According to MGGAC, NaNbTe₂ in P6̄m2, #187 has an electron band mass of 0.50 m_0.